Calculated properties

When the initial uptake of Mo(CO)6 after the inhibitor butanoic acid (100 Pa; a layer with a one-molecule gap in each cell wherever it stays) on bare molybdenum(110) versus amorphous SiO₂, OH coverage 4.1 nm⁻² (p_precursor = 10 Pa) is calculated with transition-state theory on rev-vdW-DF2//r2SCAN+rVV10 (no better than guessing on published processes) (remark: this method missed its lab check on sticking probabilities; first steps on ideal surfaces, not a film's selectivity; one patch of a glass that a learned potential made; the limits are for a further step that takes 1 s or no time; the slab has a lower form; this approach missed its lab check on selectivity; uptake on Mo(110) is rough; uptake on SiO2 is rough), the lower limit of log10 of the uptake rate on Mo(110) over that on SiO2 (150 °C) is 5.8, the lower limit of log10 of the uptake rate on Mo(110) over that on SiO2 (250 °C) is 1.7, the upper limit of log10 of the uptake rate on Mo(110) over that on SiO2 (150 °C) is 11.1 and the upper limit of log10 of the uptake rate on Mo(110) over that on SiO2 (250 °C) is 8.2.